the cubic TaIr3(110)/cubic Tl2PtCl6(110) interface was studied in r2SCAN+rVV10 (remark: this method failed a lab check: work of separation), where its work of separation per unit area equals 1.59 J/m^2. Within r2SCAN+rVV10, the cubic CoAl(110)/cubic TiCoSb(110) interface is found to have a shortest interatomic distance across the interface of 2.44 Å and an interface dipole potential of 1.08 eV. Rh(001) on Ga2O3(11−20) (corundum structure) was studied in r2SCAN+rVV10 (remark: this method failed a lab check: a work of adhesion's change between two substrates), where its interface separation energy equals 1.93 J/m^2, its work of adhesion (limited to the metal's work of cohesion) equals 1.93 J/m^2 and its wetting angle θ equals 112 degrees. tetragonal AgInS2(110) grown on tetragonal ZnGeAs2(110) was studied in r2SCAN+rVV10 with HSE06 band edges (remark: not checked against measurements), where its hole barrier from the film into the substrate equals -0.99 eV and its electron barrier from the substrate into the film equals -0.56 eV. Within r2SCAN+rVV10, the orthorhombic Zr3AlN(001)/cubic HfO2(111) interface (remark: this method failed a lab check: work of separation) is found to have a work of separation per unit area of 1.84 J/m^2. Within HSE06+SOC, CdSe0.1875Te0.8125/Zn0.0625Cd0.5Mg0.4375Te (substrate: CdTe(001)) is found to have an electron barrier from the first layer into the second layer of 0.583 eV, a hole barrier from the first layer into the second layer of 0.212 eV, a theoretical energy gap of the first layer of 1.128 eV and a theoretical energy gap of the second layer of 1.923 eV. monoclinic MgMoO4(110) covered by cubic ScAl3(110) was studied in r2SCAN+rVV10 with HSE06 band edges (remark: this method failed a lab check: a barrier's change between two metals on one substrate), where its n-type Schottky barrier equals 0.80 eV and its p-type Schottky barrier equals 4.31 eV. the hexagonal Ti3SiC2(0001)/tetragonal Pr2O2Te(103) interface was studied in r2SCAN+rVV10 (remark: this method failed a lab check: work of separation), where its work of separation per unit area equals 2.09 J/m^2. Within r²SCAN, a film of Mg3La on GaN(0001) is found to have an energy per unit interface area of -0.27 J/m^2. the rhombohedral Ni3C(01-12)/orthorhombic MgTi2O5(001) interface was studied in r2SCAN+rVV10, where its shortest interatomic distance across the interface equals 1.82 Å and its interface dipole potential equals 0.14 eV. Within r²SCAN, a crystalline Ta3ZrN4 gate on a-HfSiO4, interfacial oxygen 2 nm⁻² (remark: a learned potential made the glass; this method failed its lab check) is found to have a Φm,eff of 5.582 eV. In0.9375Al0.0625As0.5625P0.4375/InAs0.4375P0.5625 (substrate: InP(001)) was studied in HSE06+SOC, where its electron barrier from the first layer into the second layer equals -0.027 eV, its hole barrier from the first layer into the second layer equals 0.031 eV, its theoretical energy gap of the first layer equals 0.893 eV and its theoretical energy gap of the second layer equals 0.896 eV.